Sn3Co4Sb6S3 [R-3, No. 148], (10-11) face, spin polarisation off by DFT-r2SCAN (remark: may be polar) -> surface energy 0.81 J/m²
AlAsO4 [Cmmm], (010) surface by DFT-r2SCAN -> surface energy 0.68 J/m²
Al4FeCr [P1, No. 1] by DFT-r2SCAN -> bulk modulus 106 GPa
CuNi3Co4 [I4/mmm, No. 139] by DFT-r2SCAN -> energy of formation 0.05 eV per atom